Simulation summary

formula & space group & system & functional & substitution energy [eV] \\
\hline
Ba2Cu4GeSb3 & C222 & Pb substituting for Sb (4-fold site), 1 in 9 & HSE06 & 0.78 \\